Simulation summary

At the RPBE level, Ag at the Σ7 (21-30)[0001] symmetric tilt grain boundary in hcp Ru (solute coverage 1.64 atoms/nm²) (remark: the same calculation in r2SCAN missed its lab check) shows a segregation energy at the most stable site, relative to the most stable site in bulk Ru (negative = bound) of -1.47 eV.

At the a collision-limit estimate on PBE0-D3(BJ) level, the gas-phase reaction [CaCl2]2 → 2 CaCl2 (remark: not checked against measurements) shows a log10 of the upper-bound first-order rate constant (s⁻¹) in the high-pressure limit at 200 °C of -6.3, a log10 of the upper-bound first-order rate constant (s⁻¹) in the high-pressure limit at 300 °C of -2.2 and a log10 of the upper-bound first-order rate constant (s⁻¹) in the high-pressure limit at 400 °C of 0.7.